DFT results

Crystal & Symmetry & Case & Theory & Lowest zone-center optical phonon frequency (negative if imaginary) [cm⁻¹] \\
\hline
C & Fmmm & +1.5% shear strain between [010] and [001] & rVV10 & 861.6 \\
PdPtSi2 & Pmn21, #31 & - & MACE-MPA-0 (machine-learned potential) & 47.47 \\